PBE0-D3(BJ)//ωB97X-D3(BJ) predicts that the reaction GeH3(SiH3)(g) + e⁻ → GeH3⁺(g) + SiH3(g) + 2e⁻ (remark: not checked against measurements) has a minimum energy thermochemically required for the reaction at 0 K of 11.06 eV. DFT-HSE06 gives an O vacancy in a stack of amorphous SiO2 between Pt(111) electrodes (3.8 Å from the electrode's outer plane at interface 1, in the amorphous SiO2, at a site bonded to 2 Si, 9.9×10¹³ per cm²) (remark: one site in one model; includes a wider rearrangement of the stack; run without spin; not checked against measurements) a formation energy at the metal gate Fermi level, chemical potential from O2 molecules of 5.14 eV, an O scavenging energy, site to electrode interstitial (negative if favorable) of 5.82 eV and a reaction energy for moving this site's oxygen atom to the nearer interface (negative = exothermic) of 3.73 eV. r²SCAN on HSE06 geometries gives a Ca interstitial defect in Si-I (charge +1, spin 1/2, about C3v symmetry, nucleus: Si with 4 Si at 2.36 Å, 7.07 Å from the atom with the most spin, mean of 3 alike) (remark: probably depends on the cell's size) an atomic spin population (Voronoi partitioning) of 0.002 electrons. PBEsol on r²SCAN+rVV10 geometries gives a substrate-free HfO2 film 3 cation layers thick, cut parallel to the (111) plane of the monoclinic P21/c crystal (equilibrium in-plane lattice, per-area values based on the as-cut area, adsorbate-free) (remark: not checked against measurements) a surface formation energy (mean of both faces) of 1.29 J m⁻², an energy with respect to the bulk monoclinic (P21/c) phase of 651.2 meV per cation and an absolute vacuum-level difference between the two surfaces of 0.00 eV. ωB97M-V//ωB97X-D3(BJ) predicts that I⁺ elimination from SiH2ClI⁺ in vacuum to yield SiH2Cl (remark: not checked against measurements) has a dissociation energy at 0 K of 3.81 eV. DFT (LDA) gives Al-doped, O-deficient anatase TiO2 (2 Al_Ti + 1 V_O in 8 f.u.) (lowest arrangement found, (101) film at 0% biaxial strain, space group P-1, the ideal anatase cell's axes, single domain at 0 K and fixed strain) (remark: the same calculation in r2SCAN+rVV10 missed its lab check; the anatase cell is partly reconstructed; for one orientation of the dopants; its symmetry isn't settled) an average static dielectric constant of 18.7, a static relative permittivity along the film normal of 16.1, an εa(0) of 16.8, a static relative permittivity along the b axis of 20.7 and a static dielectric constant along c of 18.4. rev-vdW-DF2 predicts that an ordered monolayer of the thiol C11H22S (R-SH → RS* + ½ H2, R = undec-10-enyl) on bare (111)-oriented copper surface (coverage 3.64 molecules nm⁻², 1 per surface cell) (remark: not checked against measurements; without the metal adatoms that real thiolates bind) has a per-molecule reaction energy ΔEr (from the uncoated surface and gaseous reactant, ΔEr < 0 favorable) of -1.95 eV and an area-normalised energy of reaction between the uncoated substrate and the vapour (negative when exothermic) of -7.1 eV/nm². PBEsol ΔSCF on r²SCAN+rVV10 geometries gives a Zn atom (bonded to 2 Cl, and to 2 O of the surface) of intact adsorbed ZnCl2 on hydroxylated α-Al2O3(0001), with 15.3 bridging OH per nm² (coverage 0.73 per nm²) (remark: its lab check passed, but had no case like this; its calibration, in a metal, may not carry over) a Zn 2p3/2 BE (vs. E_vac of the adsorbate-free surface, one-point calibration to experiment) of 1026.11 eV. DFT-r2SCAN predicts that the (103)[010] symmetric tilt GB of C11b WSi2 with an interstitial F solute (most energetically favourable site, 1 impurity atom per 1.00 nm²) has a shortest F-Si distance from the solute of 1.63 angstrom, a shortest F-W distance from the solute of 2.04 angstrom, a q_Bader of the F solute of -0.98 e and a Voronoi volume of the F solute of 11.0 Å^3. transition-state theory on r²SCAN+rVV10 gives RuO4 adsorbed on a full inhibitor layer of acetic acid (bound by AcOH + NH2* → C2H3O2* + NH3; 4.3 per nm²) on a-Si3N4 with 4.3 NH2/nm² and 4.3 NH/nm² (1.16 nm² periodic slab model) (remark: not checked against measurements; one patch of a glass that a learned potential made; the slab has a lower form; with estimated vibrations) an Arrhenius activation energy Ea,des for desorption of the intact molecule, T = 250 °C of 0.55 eV, a base-10 logarithm of the Arrhenius A factor for non-dissociative desorption in s⁻¹ at 250 °C of 15.4, a log10[k_des,mol (s⁻¹)] at 150 °C of 8.8, a log10[k_des,mol (s⁻¹)] at 250 °C of 10.1 and a log10[k_des,mol (s⁻¹)] at 350 °C of 10.9. ωB97M-V//r²SCAN+rVV10 gives the reaction Zn* + 2 F* + 2 HCl(g) → Zn vacancy + ZnCl2(g) + 2 HF(g) at a top Zn atom (originally bonded to 4 F and 1 O) on fluorinated (10-10) facet of wurtzite-phase ZnO carrying 11.9 F per square nanometre (in-plane supercell area: 1.34 nm2) (remark: r2SCAN+rVV10 missed its lab check on which materials etch; the surface is metastable, as it has a lower form) an overall ΔE per removed atom of 1.32 eV. transition-state theory on rev-vdW-DF2//r²SCAN+rVV10 predicts that the reaction Ru(EtCp)(NC4H4) → C11H12NRu* + H* (by C-H scission; Ru(EtCp)(NC4H4) = (ethylcyclopentadienyl)(pyrrolyl)ruthenium) at a full inhibitor layer of butanethiol (bound by BuSH → C4H9S* + ½ H2; 5.7 per nm²) on bare Ru(0001) (1.57 nm² cell, gas at 10 Pa) (remark: not checked against measurements; from a constrained structure, not a true saddle; the final products' energy is unknown; the inhibitors move aside, over an unknown barrier; with estimated vibrations) has a log10 of the net turnover frequency in s⁻¹ at 150 °C, neglecting competing reactions of -63.1, a log10 of the net turnover frequency in s⁻¹ at 250 °C, neglecting competing reactions of -51.3 and a log10 of the net turnover frequency in s⁻¹ at 350 °C, neglecting competing reactions of -43.3. DFT-r2SCAN predicts that a neutral Al-site vacancy in IrAl (Pm-3m, #221) (Al chemical potential set to that of the pure element) (remark: not checked against measurements; the real crystal is probably full of vacancies, unlike this ideal one) has a defect formation enthalpy ΔHf of 1.42 eV. PBE0-D3(BJ)//ωB97X-D3(BJ) predicts that the unimolecular decomposition of H3PO4(g) to HOPO2OH(g) and H(g) (parent molecule: phosphoric acid) (remark: not checked against measurements) has a ΔE_diss(0 K) of 4.57 eV. one-shot HSE06 on r²SCAN+rVV10 orbitals and geometries predicts that free-standing α-Ga2O3 in the corundum structure (R-3c, (01-12) slab, thickness = 8 cation layers) (reference cell for hkl: 5.0 × 5.0 × 13.4 Å, adsorbate loading per face: 1 HF per 27 Å²) (remark: not checked against measurements) has a surface formation energy (mean of both faces, relative to the crystal and free HF at 0 K) of 0.40 J m⁻², an energy relative to the bulk β (C2/m) phase and free HF at 0 K of 155.6 meV per cation, an energy of the crystal that it was cut from relative to the bulk β (C2/m) phase of 72.4 meV per cation and an adsorption energy per HF relative to the bare film (negative if favorable) of -1.646 eV. ωB97M-V//ωB97X-D3(BJ) gives the gas-phase dissociative ionization e⁻ + SnMe3(NEt2) → SnMe3 + NEt2⁺ (rearranged) + 2 e⁻ (remark: not checked against measurements) a minimum energy thermochemically required for the reaction at 0 K of 7.80 eV. LAK on r²SCAN geometries predicts that a Zn atom (bonded to 4 O; 3.15 Å from the defect) at interstitial H (charge -1; as H on metal; nearest metals In at 1.8 Å, Ga at 2.8 Å, In at 3.1 Å, In at 3.1 Å and Zn at 3.2 Å) in InGaZnO4 in a low-density amorphous state at 4.75 g/cm³ (remark: such values missed their lab check; a learned potential made the glass; usually not the lowest form at this charge) has a QCC C_Q for Zn-67 of -18.1 MHz. rev-vdW-DF2 gives the elementary step SiClF2* + * → SiF2* + Cl* on tetragonal MoSi2(112) with Si termination (remark: this method missed its lab check; the saddle has no imaginary mode on a rigid slab) a forward barrier Ea,fwd, referenced to the adsorbed reactant of 0.22 eV. CCSD(T)//ωB97X-D3(BJ) gives gaseous AlH2F (name: fluorodihydridoaluminium) a vertical IE of 11.77 eV and an adiabatic ionization energy (AIE) of 11.05 eV. r²SCAN-D4/SMD//B3LYP-D4 gives the reaction H3PO4 + Ti(OH)3(NHTi(OH)3) → Ti(OH)3(OP(O)(OH)2) + Ti(OH)3(NH2) in aqueous solution (1 M undissociated species in pure water, implicit solvent only) (remark: checked against only a few measurements) a ΔrG(25 °C) of -88.6 kJ/mol. ωB97M-V/SMD//B3LYP-D4 with no outer waters predicts that [TeF6]²⁻(aq) (octahedral structure, 2S + 1 = 1) has a minimum tellurium–fluorine Wiberg bond index of 0.40 and a maximum Te–F Wiberg bond index of 0.41. PBEsol on r²SCAN+rVV10 geometries gives the Sc_Ti defect at a head-to-tail 90° (101) domain wall in tetragonal PbTiO3 (q = -1, defect at (x, y, z) = (0.5, 0.5, 0.5) in the nonpolar parent cell, 1 defect/89 Å² of DW) (remark: not checked against measurements; the periodic cell distorts the wall's potential step; uncorrected for its images' field, which can attract the wall) a binding energy of the defect to the domain wall, positive for attraction of 0.118 eV and an abs(ΔE) between the two domains of 0.000 eV. DFT-HSE06 predicts that an O vacancy near the interface of SiO2 on 4H-SiC(1-100) (0.3 Å into the amorphous SiO2 from interface 2, at a site bonded to 2 Si) (remark: one site in one model; a metastable level; this method missed its lab check) has a defect level (+1/0) above EV of a-SiO2 of 2.61 eV and a separation between the amorphous SiO2 conduction-band edge and the +1/0 trap level, EC − Et of 4.86 eV. r²SCAN+rVV10 predicts that a 3-atom Au cluster on Ta(110) (lowest heaped or upright form) has a minimum intra-cluster Au-Au bond length of 2.64 angstrom, a closest contact with a surface Ta atom of 2.68 angstrom, a cluster net charge from Bader analysis of -1.61 e, a total Hirshfeld spin moment of the cluster of 0.0 μ_B and a cluster–support adhesion energy, E_adh (gas-phase cluster fixed in the adsorbed geometry as reference, positive for binding) of 8.46 eV.